DFT results

When the (0001) surface plane of Mg2SrN2 (P-3m1, #164) (terminated by Mg over N) is calculated with r²SCAN, the lowest empty surface level below the bottom of the conduction band is 0.88 eV and the isotropic surface stress f (tensile positive) is 3.2 N/m.
When the (101) surface of SnGe2Si (I-42d) (ending in half a plane of Ge over Sn) is calculated with r²SCAN, the lowest empty surface level below the bottom of the conduction band is 0.49 eV and the isotropic surface stress f (tensile positive) is 2.3 N/m.
When the (001) surface of Ba3MnSb2O9 (C2/c) (ending in half a plane of Mn over O) is calculated with r2SCAN+U, the lowest empty surface level below the bottom of the conduction band is 0.65 eV and the isotropic surface stress f (tensile positive) is -1.0 N/m.
When the (10-1) surface plane of Bi3PS3 (P21/m, #11) (terminated by S over S and Bi) is calculated with r2SCAN+rVV10, the lowest empty surface level below the bottom of the conduction band is 0.16 eV and the isotropic surface stress f (tensile positive) is 0.4 N/m.
We ran r²SCAN on the (001) surface plane of güggenite (MgCu2O3) (terminated by Mg over O and 2 Cu) and found that its lowest empty surface level below the bottom of the conduction band is 0.42 eV and its isotropic surface stress f (tensile positive) is 0.9 N/m.
When the (11-20) surface plane of C12H24INaO6 (R-3, #148) (terminated by a half layer of H6C2 over C) is calculated with r2SCAN+rVV10, the lowest empty surface level below the bottom of the conduction band is 2.14 eV and the isotropic surface stress f (tensile positive) is 0.1 N/m.
We ran r2SCAN+rVV10 on the (100) surface plane of Sn2InBi3Se8 (C2/m, #12) (terminated by Sn over 2 Se) and found that its lowest empty surface level below the bottom of the conduction band is 0.27 eV and its isotropic surface stress f (tensile positive) is 0.4 N/m.
When the (10-12) surface plane of Nb4BaO11 (P6322, #182) (terminated by O over O and 2 Nb) is calculated with r²SCAN, the lowest empty surface level below the bottom of the conduction band is 0.26 eV and the isotropic surface stress f (tensile positive) is -0.4 N/m.
When the (001) surface plane of CrScLa2S6 (P21/c, #14) (terminated by a half layer of La2S2 over 2 S, ScCr, 2 S and La2S2) is calculated with r²SCAN, the lowest empty surface level below the bottom of the conduction band is 0.22 eV and the isotropic surface stress f (tensile positive) is 0.5 N/m.
We ran r2SCAN+rVV10 on the (100) surface plane of SnPbS3 (Pnma, #62) (terminated by Pb over S (out of SnS), S, Sn (out of SnS), S, Pb and S) and found that its lowest empty surface level below the bottom of the conduction band is 0.21 eV and its isotropic surface stress f (tensile positive) is 0.4 N/m.
When the (11-20) surface plane of MgCN2 (R-3m, #166) (terminated by MgCN2 over MgCN2) is calculated with r²SCAN, the lowest empty surface level below the bottom of the conduction band is 0.20 eV and the isotropic surface stress f (tensile positive) is 0.2 N/m.
We ran r²SCAN on the (110) surface plane of chalcopyrite AlGaP2 (terminated by AlGaP2 over AlGaP2) and found that its lowest empty surface level below the bottom of the conduction band is 0.44 eV and its isotropic surface stress f (tensile positive) is 0.6 N/m.
When the (110) surface plane of Hf2Ag3F14 (P-1, #2) (terminated by F over Ag) is calculated with r²SCAN, the lowest empty surface level below the bottom of the conduction band is 0.38 eV and the isotropic surface stress f (tensile positive) is 0.2 N/m.
When the (001) surface plane of InSr3P3 (Pnma, #62) (terminated by Sr over Sr and P) is calculated with r2SCAN+rVV10, the lowest empty surface level below the bottom of the conduction band is 0.29 eV and the isotropic surface stress f (tensile positive) is -0.4 N/m.
When the (010) surface plane of Sr2VO9As2 (Cc, #9) (terminated by 2 O over Sr and As) is calculated with r2SCAN+U, the lowest empty surface level below the bottom of the conduction band is 0.21 eV and the isotropic surface stress f (tensile positive) is 0.8 N/m.
We ran r²SCAN on the (130) surface of BaCoOS (Cmcm) (ending in Co over Ba) and found that its lowest empty surface level below the bottom of the conduction band is 0.12 eV and its isotropic surface stress f (tensile positive) is 0.2 N/m.
We ran r2SCAN+rVV10 on the (101) surface plane of BiSrLi (Pnma, #62) (terminated by Li over Bi) and found that its lowest empty surface level below the bottom of the conduction band is 0.24 eV and its isotropic surface stress f (tensile positive) is 0.1 N/m.
When the (001) surface plane of K3BP2 (C2/c, #15) (terminated by K over P) is calculated with r2SCAN+rVV10, the lowest empty surface level below the bottom of the conduction band is 0.38 eV and the isotropic surface stress f (tensile positive) is 0.2 N/m.
When the (102) surface plane of BiSbSe3 (Pnma, #62) (terminated by Se over Bi) is calculated with r2SCAN+rVV10, the lowest empty surface level below the bottom of the conduction band is 0.17 eV and the isotropic surface stress f (tensile positive) is 0.2 N/m.
We ran r²SCAN on the (10-2) surface of Na2BeGeO4 (P21/c) (ending in Na over O) and found that its lowest empty surface level below the bottom of the conduction band is 0.12 eV and its isotropic surface stress f (tensile positive) is 0.3 N/m.
We ran r2SCAN+U on the (111) surface plane of MnCoBi2O6 (C2/c, #15) (terminated by O (out of Bi2O2) over Bi2O (out of Bi2O2) and O) and found that its lowest empty surface level below the bottom of the conduction band is 0.18 eV and its isotropic surface stress f (tensile positive) is 1.2 N/m.
When the (001) surface plane of LiZnSO4F (Pnma, #62) (terminated by 2 O over Zn) is calculated with r²SCAN, the lowest empty surface level below the bottom of the conduction band is 0.27 eV and the isotropic surface stress f (tensile positive) is 1.3 N/m.
We ran r2SCAN+U on the (111) surface plane of FeO (C2/m, #12) (terminated by FeO over FeO) and found that its lowest empty surface level below the bottom of the conduction band is 0.70 eV and its isotropic surface stress f (tensile positive) is 2.2 N/m.
When the (123) surface of LiCuVO4 (Imma) (ending in O over half a plane of Li, V, 2 O, O, O, LiCu2 and O) is calculated with r²SCAN, the lowest empty surface level below the bottom of the conduction band is 0.25 eV and the isotropic surface stress f (tensile positive) is 0.7 N/m.